DFT results

Crystal & Space group & Case & Method & Remark & Result \\
\hline
single H2O inserted into amorphous In-Ga-Zn oxide (1:1:2 cation ratio) as an intact molecule or an OH pair & - & at a site beside a void where it rests at charge 0 as two hydroxyls, with O bonded to Ga at 1.86 Å, In at 2.21 Å, and O bonded to Zn at 1.96 Å, Zn at 2.11 Å, In at 2.22 Å & DD-PBE0 & a learned potential made the glass; not checked against measurements, and a related check on crystals missed; one site in one model & reaction energy for dissociation of the molecule into two hydroxyls -0.98 eV \\
Zn and Ti co-doped wurtzite GaN (8.33% and 8.33% of cation sites, respectively) & - & zero pressure, one Ga$_{40}$Zn$_4$Ti$_4$N$_{48}$ SQS & r²SCAN+rVV10 & - & unit-cell volume per cation site 22.88 Å³; c/a axial ratio 1.619; mean dimensionless internal parameter, u 0.3781 \\
alpha-quartz SiO2 & P3221 & Fe on Si's site, charge -1, spin 5/2, about C2 symmetry, nucleus: O with 2 Si at 1.60 to 1.62 Å, 4.34 Å from the atom with the most spin, mean of 2 alike & r²SCAN on HSE06 geometries & - & nuclear quadrupole coupling constant of ¹⁷O -4.98 MHz; Voronoi spin population of the atom 0.004 electrons \\
ferroelectric lithium niobate & R3c, No. 161 & Sn incorporated on the Li sublattice (SnLi) & DD-RSH-CAM & this charge state isn't settled & minimum Sn–O interatomic distance in charge state +3 2.02 Å; Sn displacement from the ideal lattice site, charge state +3 0.05 Å; minimum Sn–O interatomic distance in charge state +2 2.01 Å; Sn displacement from the ideal lattice site, charge state +2 0.08 Å; minimum Sn–O interatomic distance in charge state +1 2.29 Å; Sn displacement from the ideal lattice site, charge state +1 0.27 Å \\
wurtzite ZnO & P63mc & Fe on Zn's site, charge +1, 5 unpaired electrons, no free-carrier scattering, 1e20 defects/cm³ & r²SCAN + T-matrix and Boltzmann transport & this method missed its lab check on dopants that give free carriers; leaves out scattering by the defect's spin or reorientation; the longest shear waves are probably too slow & average mass-only phonon-defect scattering rate at 0.5 THz 0.00026 ns⁻¹; average mass-only phonon-defect scattering rate at 1 THz 0.0039 ns⁻¹ \\
gas-phase reaction Re(CO)4 → Re(CO)3 + CO & - & - & a collision-limit estimate on r²SCAN-D4//PBE0-D3(BJ) & not checked against measurements & maximum possible log10 k∞ at 200 °C, k∞ in s⁻¹ -6.1; maximum possible log10 k∞ at 300 °C, k∞ in s⁻¹ -1.9; maximum possible log10 k∞ at 400 °C, k∞ in s⁻¹ 1.1 \\
N on O's site in amorphous In-Ga-Zn oxide (In:Ga:Zn = 2:1:3) & - & at an O site originally bonded to In at 2.10 Å, In at 2.10 Å, Zn at 2.17 Å, In at 2.26 Å & HSE06 (relaxed in HSE06) & a learned potential made the glass; not checked against measurements, and a related check on crystals missed; one site in one model & reaction energy ΔE for V_O (charge 0) + ½N$_2$ → filled site (charge -1) with E$_F$ at the conduction band minimum (negative if favourable) 0.65 eV; reaction energy ΔE for V_O (charge +2) + ½N$_2$ → filled site (charge -1) with E$_F$ at the conduction band minimum (negative if favourable) 1.43 eV \\
amorphous In-Ga-O with In:Ga = 1:1 & - & In atom (with a share of the trapped electrons; neighbours O at 2.16, 2.20, 2.24, 2.25 and 2.30 Å; nearest metal Ga at 2.95 Å; 3.12 Å from the defect) at an O vacancy holding one H (charge -1; as H on metal; the missing O was bonded to 1 In and 2 Ga; nearest metals Ga at 1.9 Å, Ga at 2.0 Å, In at 2.2 Å, In at 3.1 Å and Ga at 3.2 Å) & DFT-r2SCAN & a learned potential made the glass; it may ionize in a larger cell; metals trap two of the electrons, and in HSE06 such forms are almost never as stable as charge +1 & sphere-projected s population difference for the same atom (defective minus defect-free) 0.06 \\
the reaction Ta((CH3)3CN)(N(CH3)2)3(NH)* → Ta((CH3)3CN)(HN(CH3)2)(N(CH3)2)2N* on N-terminated ε-TaN(10-11) & - & - & r²SCAN+rVV10//rev-vdW-DF2 & this method puts whole depositions too far uphill & reaction energy for separately adsorbed reactants and products 0.21 eV \\
gaseous IrOBr4 & - & name: tetrabromooxoiridium & ωB97X-D3(BJ) & - & distance between the iridium and oxygen atoms 1.677 Å; shortest center-to-ligand Ir-Br distance 2.337 Å; longest Ir–Br distance from the central atom to a ligand 2.444 Å; minimum bond angle θ(Br–Ir–Br) 88 deg; largest ∠Br–Ir–Br 169 deg; minimum bond angle θ(Br–Ir–O) 95 deg \\
free-standing (110) film of 7 cation layers cut from zinc blende (F-43m) GaN & - & indexing cell: 4.5 × 4.5 × 4.5 Å, adsorbates: none & r²SCAN+rVV10 & not checked against measurements; the k-mesh can miss a band edge & E$_{vac}$ − E$_{CBM}$(bulk) averaged over both faces 4.07 eV \\
an isolated pair of neutral Ba and Bi atoms & - & lowest electronic state found, spin-unrestricted & scalar-relativistic CCSD(T) & unlike r2SCAN's & N$_α$ − N$_β$ at R = 0.7 Å 3; N$_α$ − N$_β$ at R = 0.8 Å 3 \\